formula  system  method  remark  initial-state O 1s binding energy relative to the average for oxygen in the defect-free film [eV]  initial-state O 1s core-level shift (CLS) from the same atom's binding energy in the pristine structure [eV]
amorphous In-Ga-Zn oxide (In:Ga:Zn = 1:3:6)  O atom (bonded to 1 Ga and 3 Zn; 3.35 Å from the defect) at an O vacancy (charge +2; the missing O was bonded to 1 In and 3 Zn; nearest metals Zn at 2.0 Å, Zn at 2.0 Å, In at 2.4 Å, Zn at 2.5 Å and Zn at 2.9 Å)  r²SCAN  not checked against measurements; a learned potential made the glass; without the cell's charged background, about 0.2 eV higher per unit of positive charge; with the core hole its sign may differ  0.61  0.51